DFT results

Calculations on substitutional vanadium on the niobium site in Heusler NbRu<sub>2</sub>Al (1 in 8) with HSE06 hybrid DFT yield an average DOS within approximately ±0.4 eV of the Fermi level of 0.026 states/eV per atom. With HSE06 hybrid DFT, we obtain for Ca7Mg2SN5 [P1] (close pair) (remark: doubtful: the reference from which the result counts may be unsound) an energy of the pair relative to the two isolated defects of 0.514 eV. Calculations on the (0 1 0) GaAl<sub>2</sub>B<sub>2</sub>N<sub>5</sub> surface [Imm2] (7.1 Å film) with HSE06 hybrid DFT yield a theoretical E<sub>g</sub>^dir of 2.790 eV. Calculations on Zr<sub>2</sub>BTe [P6<sub>3</sub>/mmc] with r2SCAN meta-GGA (remark: without LO-TO splitting) yield a highest phonon wavenumber at q = 0 (without LO–TO splitting) of 507 1/cm. Calculations on YIr2O6 [P-31m] with r2SCAN meta-GGA (remark: not the ground state) yield a ΔE<sub>f</sub> of -1.66 eV/atom. With AM05, we obtain for Ba<sub>3</sub>Sr<sub>3</sub>SnPb<sub>2</sub>Ge<sub>3</sub> [C2] (remark: doubtful: it includes the strain energy of another functional's geometry) a formation energy referenced to the Amm2 phases of BaSrSnGe and BaSrPbGe of 0.192 meV/atom. With PET-OMat-S (machine-learned potential), we obtain for Cu substituting for Ni in MnFePtNi [Imm2] (1 in 8) an energy of substitution of 0.21 eV. Calculations on the Zn<sub>Fe</sub> defect (next to 4 Fe and 4 Sn) in Fe<sub>3</sub>Sn [Fm-3m] (16.7% Zn) with PBEsol+DMFT yield a largest paramagnetic-state d-shell local moment at long times of 2.051 μ_B and a max. instantaneous d moment of 2.422 μ_B.